DFT results

r²SCAN run on Sn3Zn5Ba2 (Ibam) finished: resistivity times mean free path along worst axis = 35.6 ×10⁻¹⁶ Ω m²
r²SCAN run on LaCa5 (P4/mmm) finished: resistivity times mean free path along worst axis = 35.4 ×10⁻¹⁶ Ω m², spin polarisation of current = -37 %
r²SCAN run on Ba5Pd6 (Cmmm) finished: resistivity times mean free path along worst axis = 131 ×10⁻¹⁶ Ω m²
r²SCAN run on Cr4Mo (I4/m) finished: resistivity times mean free path along worst axis = 25.3 ×10⁻¹⁶ Ω m²
r²SCAN run on Ti5B2Se (I4/mcm) finished: resistivity times mean free path along worst axis = 30.5 ×10⁻¹⁶ Ω m²
r²SCAN run on Al4Pd3Sr2Ge (P-4m2) finished: resistivity times mean free path along worst axis = 75.3 ×10⁻¹⁶ Ω m²
r²SCAN run on In2IrY8 (C2/m) finished: resistivity times mean free path along worst axis = 44.7 ×10⁻¹⁶ Ω m²
r²SCAN run on Cu4LaP2 (R-3m) finished: resistivity times mean free path along worst axis = 29.5 ×10⁻¹⁶ Ω m²